First-principles data

r²SCAN predicts that an O atom (of a hydroxyl; neighbours Ga at 1.93 Å (which has 5 O), In at 2.12 Å (5 O); H at 0.993 Å; 0.99 Å from the defect) at interstitial H (charge +1; as a hydroxyl; nearest metals Ga at 2.4 Å, In at 2.6 Å, In at 2.6 Å, In at 2.9 Å and In at 3.2 Å) in amorphous indium gallium oxide with an atomic In:Ga ratio of 1:1 (remark: such values missed their lab check; a learned potential made the glass) has a quadrupole coupling C_Q of ¹⁷O of 6.34 MHz and a field-gradient asymmetry η of 0.51.
HSE06 on r²SCAN geometries predicts that an O atom (bonded to 4 In; 2.58 Å from the defect) at interstitial H (charge +1; as a hydroxyl; nearest metals In at 2.4 Å, In at 2.7 Å, Zn at 2.8 Å, Ga at 2.8 Å and In at 2.9 Å) in amorphous InGaZnO4 (remark: such values missed their lab check; a learned potential made the glass) has a quadrupole coupling C_Q of ¹⁷O of -2.19 MHz.
r²SCAN with semicore states predicts that an O atom (bonded to 1 In and 3 Zn at 1.96 to 2.13 Å) (the lower in coupling of 2 such) in amorphous indium zinc oxide with an atomic In:Zn ratio of 1:5 (pristine, quenched model 2) (remark: such values missed their lab check; a learned potential made the glass) has a quadrupole coupling C_Q of ¹⁷O of -2.54 MHz.
LAK on r²SCAN geometries gives an O atom (bonded to 3 Ga at 1.91 to 2.00 Å) in amorphous Ga-Zn oxide (Ga:Zn = 5:1) (defect-free, quenched sample 1) (remark: such values missed their lab check; a learned potential made the glass) a quadrupole coupling C_Q of ¹⁷O of 3.07 MHz.
LAK on r²SCAN geometries predicts that an O atom (bonded to 1 In and 3 Zn; 3.08 Å from the defect) at interstitial H (charge -1; as a hydroxyl; nearest metals Zn at 2.5 Å, Zn at 2.5 Å, Zn at 2.7 Å, In at 2.9 Å and Zn at 3.1 Å) in amorphous indium zinc oxide with an atomic In:Zn ratio of 1:2 (remark: such values missed their lab check; a learned potential made the glass; it may ionize in a larger cell; metals trap two of the electrons, and in HSE06 such forms are almost never as stable as charge +1; includes a lasting rearrangement of the glass) has a quadrupole coupling C_Q of ¹⁷O of 2.80 MHz.
r²SCAN predicts that an O atom (bonded to 3 Ga; 3.02 Å from the defect) at an O vacancy holding one H (charge -1; as H on metal; the missing O was bonded to 3 Ga; nearest metals Ga at 1.7 Å, Ga at 1.9 Å, Ga at 2.3 Å, Ga at 3.4 Å and Ga at 3.6 Å) in amorphous-phase Ga2O3 (remark: such values missed their lab check; a learned potential made the glass; metals trap two of the electrons, and in HSE06 such forms are almost never as stable as charge +1) has a quadrupole coupling C_Q of ¹⁷O of 6.22 MHz and a field-gradient asymmetry η of 0.18.
LAK on r²SCAN geometries gives an O atom (bonded to 1 In and 2 Ga; 2.95 Å from the defect) at interstitial H (charge +1; as a hydroxyl; nearest metals Zn at 2.6 Å, In at 2.6 Å, In at 2.8 Å, Zn at 2.8 Å and Ga at 3.0 Å) in amorphous indium gallium zinc oxide with an atomic ratio of In:Ga:Zn = 1:1:2 (remark: such values missed their lab check; a learned potential made the glass) a quadrupole coupling C_Q of ¹⁷O of 4.58 MHz.
r²SCAN predicts that an O atom (bonded to 4 In; 3.49 Å from the defect) at an O vacancy (charge 0; the missing O was bonded to 3 In; nearest metals In at 1.5 Å, In at 1.9 Å, In at 2.6 Å, In at 3.0 Å and In at 3.5 Å) in amorphous In-Ga-Zn oxide (In:Ga:Zn = 10:1:1) (remark: such values missed their lab check; a learned potential made the glass) has a quadrupole coupling C_Q of ¹⁷O of 2.33 MHz and a field-gradient asymmetry η of 0.62.
LAK on r²SCAN geometries predicts that an O atom (bonded to 3 Ga; 3.28 Å from the defect) at an O vacancy (charge +2; the missing O was bonded to 1 Ga and 2 Zn; nearest metals Ga at 1.8 Å, Zn at 2.1 Å, Zn at 2.2 Å, Ga at 3.2 Å and Zn at 3.5 Å) in amorphous Ga-Zn oxide (Ga:Zn = 1:1) (remark: such values missed their lab check; a learned potential made the glass) has a quadrupole coupling C_Q of ¹⁷O of 3.83 MHz.
HSE06 on r²SCAN geometries gives an O atom (bonded to 3 Ga and 1 Zn; to 2 Ga and 1 Zn without the defect; 3.02 Å from the defect) at an O vacancy holding one H (charge -1; as H on metal; the missing O was bonded to 3 Ga; nearest metals Ga at 1.4 Å, Ga at 1.6 Å, Ga at 2.2 Å, Ga at 3.4 Å and Zn at 3.4 Å) in amorphous gallium zinc oxide with an atomic Ga:Zn ratio of 2:1 (remark: such values missed their lab check; a learned potential made the glass; metals trap two of the electrons, and in HSE06 such forms are almost never as stable as charge +1; the sign means little, as η is near 1) a quadrupole coupling C_Q of ¹⁷O of -3.28 MHz.
r²SCAN with semicore states predicts that an O atom (bonded to 4 In at 2.03 to 2.31 Å) in amorphous-phase In2O3 (pristine, quenched model 2) (remark: such values missed their lab check; a learned potential made the glass) has a quadrupole coupling C_Q of ¹⁷O of 1.98 MHz.
HSE06 on r²SCAN geometries predicts that an O atom (bonded to 1 In, 1 Ga and 2 Zn; 3.53 Å from the defect) at interstitial H (charge -1; as H on metal; nearest metals Zn at 1.6 Å, Zn at 1.7 Å, Ga at 2.3 Å, Zn at 2.8 Å and In at 3.1 Å) in amorphous In-Ga-Zn oxide (In:Ga:Zn = 1:3:6) (remark: such values missed their lab check; a learned potential made the glass; usually not the lowest form at this charge; the sign means little, as η is near 1) has a quadrupole coupling C_Q of ¹⁷O of 2.91 MHz.